formula	space group	system	theory	substitution energy [eV]
Au1 Li2 P1	P6_3/mmc, No. 194	Cd_Li center, substituted fraction x = 1/16	PET-OMat-S (machine-learned potential)	1.6
Au1 Cu1 Sn2	P-6m2, No. 187	Pb_Sn center (next to 6 Au), substituted fraction x = 1/16	DFT (PBEsol)	0.4